DFT results

Q: What does PBE+D3(BJ) give for S₃W (Pm3̄m, cubic)?
A: The DOS near E_F (about ±0.2 eV) is 0.630 states/eV per atom, the ⟨v_F⟩ is 5.323 10⁵ m/s and the ΔE (vs. P4/nmm phase) is 42.84 meV/atom.

Q: What does WC give for TaNbTiN3 (Amm2) (remark: doubtful: it includes the strain energy of another functional's geometry)?
A: The heat of formation is -1.38 eV per atom.

Q: What does PBE+D3(BJ) give for As₂In₇P₅ (R3m, rhombohedral) (under biaxial strain of +1.5% in the (0001) plane) (remark: doubtful: the gap is so narrow that the bands may be crossed or inverted)?
A: The calculated smallest valence-to-conduction band gap at the same k-point is 0.025 eV.

Task: estimate the PET-MAD-S 1.6 (machine-learned potential) result for Cd₅S₂Se₈Zn₅ (Cm, monoclinic).
Answer: G_H 21.29 GPa and Young's modulus (Voigt–Reuss–Hill average) 56.63 GPa